Computed values

Within DFT (PBE), Pb6SSe2Te3 (C2, #5) ((100) in-plane biaxial strain of +2.4%, no out-of-plane cell relaxation) is found to have an average nearest-neighbor distance of 3.017 Å, a shortest bond length from Pb to its first coordination sphere of 2.841 Å and a d_max from Pb to its first coordination shell of 3.625 Å.
NaInS2 (R-3m, #166) (in the unit cell of NaBiS2) was studied in DFT (PBEsol), where its average nearest-neighbor distance equals 2.791 Å and its average of the 6 shortest interatomic distances from the In site equals 2.710 Å.